Computed values

Q: What does r2SCAN give for TaNi₂Pd [Pmmn, No. 59]?
A: The B0 is 236 GPa.

Q: What does r2SCAN give for Na3BaMo4O12 [Im-3]?
A: The elastic shear modulus is 109 GPa and the elastic modulus (E) is 262 GPa.